{"formula": "monoclinic Y2CoIr2Pd intermetallic", "sg": "C2/m, No. 12", "xc": "MACE-MPA-0 (machine-learned potential)", "remark": "not the ground state", "B_0 [GPa]": 135}
{"formula": "monoclinic CoPd5 intermetallic", "sg": "C2/m, No. 12", "xc": "MS2", "N(E) within ~0.2 eV of E_F [states/eV per atom]": 1.101, "electron spin polarization in an energy window around E_F [%]": -69.09, "maximum spin magnetic moment on a single atom [Bohr magnetons]": 2.305}